Computed values

compound, space group, case, theory, remark, result
VTa2NbC4, P4/mmm, -, HSE06, -, density of states within about 0.2 eV of the Fermi level 0.339 states/eV per atom
TiRhNiAl, F-43m, -, MACE-MPA-0 (machine-learned potential), -, formation energy -0.8 eV/atom
NbWSe2Te2, P-6m2, -, PBEsol+DMFT, -, largest lasting moment of a d shell in the paramagnet 0.277 μB; largest instantaneous moment of a d shell 1.754 μB; mass enhancement of the quasiparticles 1.107
La2PtAl3, R-3m, at 1 GPa, r2SCAN, without LO-TO splitting, highest zone-center phonon frequency 315 cm-1